First-principles data

| Crystal | System | Functional | Final-state (FS) bond length of the new P–Ge bond [angstrom] | Final-state (FS) bond length of the new H–Ge bond [angstrom] |
|---|---|---|---|---|
| bare Ge(100) in the p(2×2) buckled-dimer reconstruction | reaction PH2(tBu) → PH(tBu)* + H* (PH2(tBu) = (tert-butyl)phosphine), cell footprint 1.28 nm² | r²SCAN+rVV10 | 2.33 | 1.54 |